[r²SCAN] monoclinic hafnium oxide in P2_1/c, O_i-W_Hf, defect charge of 0: QTAIM charge of a single Hf atom 2.6 Å away from the defect centre = 2.66 e, QTAIM charge of a single Hf atom 2.7 Å away from the defect centre = 2.67 e, QTAIM charge of a single O atom 3.0 Å away from the defect centre = -1.30 e, QTAIM charge of a single O atom 3.1 Å away from the defect centre = -1.36 e, average partial charge from Bader analysis of 2 oxygen atoms 3.2 Å away from the defect center = -1.33 e, QTAIM charge of a single O atom 3.3 Å away from the defect centre = -1.35 e
[r2SCAN on r2SCAN+rVV10 geometries] α-cristobalite SiO2(101) with 4.9 Q³ silanols/nm², Hf atom (in C8H14HfNO; bonded to O, N and 5 C, and to O of the surface) of the adsorbed product of the step O-Hf(C5H5)(NMe2)2* + MeOH → O-Hf(C5H5)(NMe2)(OMe)* + HNMe2 (earlier: HfCp(NMe2)3 binds at O-H and loses NMe2 as HNMe2), at a coverage of 0.61/nm² (remark: the product may have lower forms): ground-state q_Bader(Hf) = 2.40 e, Q_Bader of Hf (final state, incl. core-hole charge) = 2.43 e, extra electrons in the adsorbate's Bader volumes with the core hole relative to the ground state (overestimate of charge transfer) = 0.19